Q: What does r2SCAN give for ordered Sn0.25Ge0.75O2 (space group P2, No. 3) (-1% uniaxial deformation along [001])?
A: The V/N is 9.8 Å^3/atom.

Task: estimate the r2SCAN result for ZrTiNb4N6 (space group C2).
Answer: V/N 10.8 Å^3/atom

Q: What does PBE give for Heusler InMgPd2?
A: The V/N is 17.1 Å^3/atom.

Task: estimate the PET-MAD-S 1.6 (machine-learned potential) result for HfN2W (space group P-6, No. 174) (ε_biax = +2.25% in the (0001) plane).
Answer: V/N 11.9 Å^3/atom